Calculated properties

Within optPBE-vdW, a neutral vacant Al site (VAl) (site 1 of 5) in ZnGa3Al12 (P4/mmm) (32-atom simulation cell, with respect to the elemental phases) (remark: doubtful: it includes the strain energy of another functional's geometry) is found to have a formation energy of -0.04 eV.
A neutral Ba vacancy (next to 2 Al and 10 Ga) in Ba2Ga3Al (Fmmm) (24-atom cell, from the pure elements) was studied in WC (remark: doubtful: it includes the strain energy of another functional's geometry), where its formation energy equals 3.43 eV.
Within PET-OMat-S (machine-learned potential), the neutral S self-interstitial (S(i)) in Zn6S2SeTe3 (Cm) (36-atom simulation cell, with respect to the elemental phases) is found to have a formation energy of 0.81 eV.
Within OFR2, neutral interstitial C (C(i)) in PtAu3 (Pmm2) (32-atom simulation cell, Pt-rich chemical potentials) (remark: doubtful: it includes the strain energy of another functional's geometry) is found to have a formation energy of 2.26 eV.
A neutral vacant Ru site (VRu) (site 3 of 3) in Ru5Al6 (C2/m) (33-atom simulation cell, Al-rich chemical potentials) was studied in r2SCAN+D3(BJ)-ATM, where its formation energy equals 0.32 eV.
Within hybrid DFT (HSE06), a neutral Ta interstitial in Ta2AlC (R3m) (28-atom cell, from the pure elements) (remark: doubtful: it includes the strain energy of another functional's geometry) is found to have a formation energy of 3.16 eV.
A neutral vacant As site (VAs) (site 1 of 3) in GaAl5PAs5 (R3) (24-atom simulation cell, with respect to the elemental phases) was studied in MACE-MPA-0+D3(BJ) (machine-learned potential), where its formation energy equals 3.60 eV.
A neutral Ga-on-Sb antisite (next to 4 In) in In3GaPSb3 (P1) (32-atom cell, from the pure elements) was studied in DFT (PBEsol), where its formation energy equals 1.27 eV.
Within DFT (PBEsol), a neutral Te vacancy (5-fold site) in YTe2 (P4/nmm) (24-atom cell, Y-rich) is found to have a formation energy of 1.46 eV.
Within hybrid DFT (HSE06), neutral In on the Al site (InAl) in InGa2Al2N5 (Imm2) (30-atom simulation cell, with respect to the elemental phases) is found to have a formation energy of 3.62 eV.
Neutral Ga on the Zn site (GaZn) in BaZn2GaP (I4mm) (25-atom simulation cell, with respect to the elemental phases) was studied in OFR2 (remark: doubtful: it includes the strain energy of another functional's geometry), where its formation energy equals 0.14 eV.
A neutral vacant Sr site (VSr) in SrCaIr2Si2 (P4mm) (24-atom simulation cell, with respect to the elemental phases) was studied in optB86b-vdW (remark: doubtful: it includes the strain energy of another functional's geometry), where its formation energy equals 2.61 eV.
Within PET-OMAD-S (machine-learned potential), neutral interstitial H (H(i)) in MgO (Ibam) (48-atom simulation cell, Mg-rich chemical potentials) is found to have a formation energy of 1.66 eV.
Within r2SCAN+SOC, neutral Sb on the Ti site (SbTi) in TiNb2Sb (P42/mmc) (32-atom simulation cell, with respect to the elemental phases) (remark: doubtful: it includes the strain energy of another functional's geometry) is found to have a formation energy of 1.04 eV.
Within OFR2, neutral Ga on the Te site (GaTe) (next to 1 Ga and 5 In) in ordered In0.625Ga0.375Te (I4/mmm) (32-atom simulation cell, with respect to the elemental phases) (remark: doubtful: it includes the strain energy of another functional's geometry) is found to have a formation energy of 1.11 eV.
A neutral Ir vacancy in Ru3Ir2Cu2Al3 (P-1) (30-atom cell, from the pure elements) was studied in DFT (r2SCAN), where its formation energy equals 1.53 eV.